Calculated properties

When V$_{2}$Nb$_{3}$Te$_{4}$ (C2/m, no. 12) is calculated with DFT (PBEsol) (remark: the magnetic order is undecided), the net magnetization is 0.00 μ_B/atom.
We ran r²SCAN+U on Cr$_{2}$MnMgGd$_{4}$O$_{12}$ (P-1, no. 2) (remark: the magnetic order is undecided) and found that its net magnetization is 0.15 μ_B/atom.
We ran DFT (r2SCAN) on Mo$_{3}$InN$_{5}$ (P6$_{3}$/mmc, no. 194) and found that its net magnetization is 0.00 μ_B/atom.
We ran DFT (r2SCAN) on Be$_{3}$Rh$_{5}$Co$_{4}$ (P4/mmm, no. 123) and found that its net magnetization is 0.00 μ_B/atom.
We ran r²SCAN+rVV10 on Y3SbO7 (P21/c) and found that its net magnetization is 0.00 μ_B/atom.
We ran DFT (r2SCAN) on Y$_{2}$Ba$_{3}$P$_{4}$ (P-1, no. 2) and found that its net magnetization is 0.00 μ_B/atom.
We ran DFT (r2SCAN) on In$_{3}$CaGe$_{4}$ (Im-3m, no. 229) and found that its net magnetization is 0.00 μ_B/atom.
When FeZr$_{3}$B$_{4}$ (Pmmm, no. 47) is calculated with DFT (r2SCAN) (remark: the magnetic order is undecided), the net magnetization is 0.12 μ_B/atom.
We ran r²SCAN+rVV10 on GaP$_{3}$N$_{6}$ (P1, no. 1) and found that its net magnetization is 0.00 μ_B/atom.
We ran DFT (r2SCAN) on Ruddlesden-Popper Cr$_{2}$Sr$_{3}$O$_{7}$ and found that its net magnetization is 0.00 μ_B/atom.
When FeCuAc$_{2}$O$_{6}$ (I4/m, no. 87) is calculated with r²SCAN+U, the net magnetization is 0.30 μ_B/atom.
When Sc$_{2}$BiF$_{3}$ (P4/nmm, no. 129) is calculated with r²SCAN+rVV10 (remark: the magnetic order is undecided), the net magnetization is 0.00 μ_B/atom.
When copper germanate (Pnma, no. 62) is calculated with r²SCANh, the net magnetization is 0.00 μ_B/atom.
We ran DFT (r2SCAN) on Hf$_{2}$GeN$_{4}$ (R-3, no. 148) and found that its net magnetization is 0.00 μ_B/atom.
When Ni$_{4}$Li$_{10}$GeO$_{11}$ (P-1, no. 2) is calculated with r²SCAN+U (remark: the magnetic order is undecided), the net magnetization is 0.00 μ_B/atom.
We ran DFT (r2SCAN) on MoAu$_{4}$O$_{4}$ (Pca2$_{1}$, no. 29) and found that its net magnetization is 0.00 μ_B/atom.
When Cu$_{2}$Ni$_{2}$Mn$_{4}$N (I4/mmm, no. 139) is calculated with DFT (r2SCAN), the net magnetization is 0.06 μ_B/atom.
We ran DFT (r2SCAN) on Co2Pd3Zn4 (P-3m1) (remark: the magnetic order is undecided) and found that its net magnetization is 0.00 μ_B/atom.
When CaSrS$_{2}$ (I4$_{1}$/amd, no. 141) is calculated with DFT (r2SCAN), the net magnetization is 0.00 μ_B/atom.
We ran DFT (r2SCAN) on RhFe$_{3}$NbHf (P4mm, no. 99) (remark: the magnetic order is undecided) and found that its net magnetization is 0.00 μ_B/atom.
We ran DFT (r2SCAN) on Ag$_{2}$CoSO$_{4}$F$_{3}$ (P1, no. 1) and found that its net magnetization is 0.00 μ_B/atom.
When Ca3Ag4Si3 (Cm) is calculated with DFT (r2SCAN), the net magnetization is 0.00 μ_B/atom.
When Sr4PbTe5 (I4/m) is calculated with r²SCAN+rVV10, the net magnetization is 0.00 μ_B/atom.
We ran r²SCAN+rVV10 on ZnAl2TaS6 (Pmc21) and found that its net magnetization is 0.00 μ_B/atom.